First-principles data

the gas-phase reaction Rh(acac)3 → Rh(acac)2 + acac, acac: acetylacetonato
functional: ωB97M-V//PBE0-D3(BJ)
remark: not checked against measurements
BDE_298: 276.9 kJ/mol
reaction Gibbs energy, ΔrG, at T = 298 K and p = 1 bar: 206 kJ/mol
reaction Gibbs energy, ΔrG, at T = 500 K and p = 1 bar: 156 kJ/mol
reaction Gibbs energy, ΔrG, at T = 700 K and p = 1 bar: 107 kJ/mol

gas-phase reaction AuMe(CO) → AuMe + CO
functional: PBE0-D3(BJ)
remark: this method missed its lab check
BDE_298: 151.1 kJ/mol
molar reaction entropy Δ_rS_m at 298 K and 1 bar: 145 J/(mol K)

the gas-phase reaction TiF2Cl2 → TiFCl2 + F
functional: ωB97M-V//PBE0-D3(BJ)
BDE_298: 517.3 kJ/mol
reaction Gibbs energy, ΔrG, at T = 298 K and p = 1 bar: 474 kJ/mol
reaction Gibbs energy, ΔrG, at T = 500 K and p = 1 bar: 444 kJ/mol
reaction Gibbs energy, ΔrG, at T = 700 K and p = 1 bar: 415 kJ/mol

gas-phase reaction GeHEt3 → GeHEt2 + Et
functional: ωB97M(2)//PBE0-D3(BJ)
BDE_298: 323.9 kJ/mol

gas-phase reaction SiH(OMe)3 → Si(OMe)3 + H
functional: ωB97M-V//PBE0-D3(BJ)
BDE_298: 411.6 kJ/mol
reaction Gibbs energy, ΔrG, at T = 298 K and p = 1 bar: 378 kJ/mol
reaction Gibbs energy, ΔrG, at T = 500 K and p = 1 bar: 355 kJ/mol
reaction Gibbs energy, ΔrG, at T = 700 K and p = 1 bar: 331 kJ/mol

gas-phase reaction Sb(OH) → Sb + OH
functional: ωB97M(2)//PBE0-D3(BJ)
remark: not checked against measurements
BDE_298: 301.0 kJ/mol

gas-phase reaction Zn(NEtMe)2 → Zn(NEtMe) + NEtMe
functional: ωB97M(2)//PBE0-D3(BJ)
remark: not checked against measurements
BDE_298: 306.3 kJ/mol

the gas-phase reaction SbMe2(vinyl) → SbMe2 + vinyl
functional: r2SCAN-D4//PBE0-D3(BJ)
remark: not checked against measurements
BDE_298: 258.7 kJ/mol

the gas-phase reaction GeMe3(SiH3) → GeMe2(SiH3) + Me
functional: ωB97M(2)//PBE0-D3(BJ)
BDE_298: 329.9 kJ/mol

the gas-phase reaction Ag(iPr-amd) → Ag + iPr-amd, iPr-amd: N,N'-diisopropylacetamidinato
functional: PBE0-D3(BJ)
remark: not checked against measurements
BDE_298: 183.1 kJ/mol
molar reaction entropy Δ_rS_m at 298 K and 1 bar: 133 J/(mol K)

gas-phase reaction BH3 → BH2 + H
functional: CCSD(T)//PBE0-D3(BJ)
remark: not checked against measurements
BDE_298: 438.9 kJ/mol

the gas-phase reaction AlMe2(nBu) → AlMe2 + nBu
functional: PBE0-D3(BJ)
remark: not checked against measurements
BDE_298: 313.8 kJ/mol
molar reaction entropy Δ_rS_m at 298 K and 1 bar: 194 J/(mol K)

the gas-phase reaction FeCpH(CO)2 → FeCp(CO)2 + H
functional: CCSD(T)//PBE0-D3(BJ)
remark: not checked against measurements; a large T1 diagnostic
BDE_298: 285.7 kJ/mol

gas-phase reaction AsMe2(CF3) → AsMe2 + CF3
functional: ωB97M(2)//PBE0-D3(BJ)
BDE_298: 289.1 kJ/mol

the gas-phase reaction Ti(NMe2)2(OH)2 → Ti(NMe2)(OH)2 + NMe2
functional: ωB97M-V//PBE0-D3(BJ)
remark: not checked against measurements; unsure, as CCSD(T) disagrees
BDE_298: 284.0 kJ/mol
reaction Gibbs energy, ΔrG, at T = 298 K and p = 1 bar: 229 kJ/mol
reaction Gibbs energy, ΔrG, at T = 500 K and p = 1 bar: 191 kJ/mol
reaction Gibbs energy, ΔrG, at T = 700 K and p = 1 bar: 154 kJ/mol

gas-phase reaction GeH3Me → GeH3 + Me
functional: ωB97M(2)//PBE0-D3(BJ)
BDE_298: 333.0 kJ/mol

the gas-phase reaction SnH2(PMe3) → SnH2 + PMe3
functional: PBE0-D3(BJ)
remark: not checked against measurements
BDE_298: 128.0 kJ/mol
molar reaction entropy Δ_rS_m at 298 K and 1 bar: 136 J/(mol K)

gas-phase reaction Hf(iBu)Cl3 → HfCl3 + iBu
functional: ωB97M-V//PBE0-D3(BJ)
remark: not checked against measurements
BDE_298: 310.8 kJ/mol
reaction Gibbs energy, ΔrG, at T = 298 K and p = 1 bar: 254 kJ/mol
reaction Gibbs energy, ΔrG, at T = 500 K and p = 1 bar: 214 kJ/mol
reaction Gibbs energy, ΔrG, at T = 700 K and p = 1 bar: 174 kJ/mol

gas-phase reaction SiH3F → SiH2F + H
functional: CCSD(T)//PBE0-D3(BJ)
BDE_298: 394.9 kJ/mol

the gas-phase reaction GaMe2(OH) → GaMe(OH) + Me
functional: ωB97M(2)//PBE0-D3(BJ)
remark: not checked against measurements
BDE_298: 315.7 kJ/mol

gas-phase reaction CuCl(NH3) → CuCl + NH3
functional: ωB97M(2)//PBE0-D3(BJ)
remark: this method missed its lab check
BDE_298: 191.6 kJ/mol

the gas-phase reaction Rh(acnac)3 → Rh(acnac)2 + acnac, acnac: 4-methylamino-3-penten-2-onato
functional: PBE0-D3(BJ)
remark: not checked against measurements
BDE_298: 272.5 kJ/mol
molar reaction entropy Δ_rS_m at 298 K and 1 bar: 243 J/(mol K)

gas-phase reaction ReO3F → ReO3 + F
functional: PBE0-D3(BJ)
BDE_298: 515.4 kJ/mol
molar reaction entropy Δ_rS_m at 298 K and 1 bar: 147 J/(mol K)

gas-phase reaction HfCl3(OtBu) → HfCl3 + OtBu
functional: ωB97M-V//PBE0-D3(BJ)
remark: not checked against measurements
BDE_298: 523.1 kJ/mol
reaction Gibbs energy, ΔrG, at T = 298 K and p = 1 bar: 470 kJ/mol
reaction Gibbs energy, ΔrG, at T = 500 K and p = 1 bar: 432 kJ/mol
reaction Gibbs energy, ΔrG, at T = 700 K and p = 1 bar: 394 kJ/mol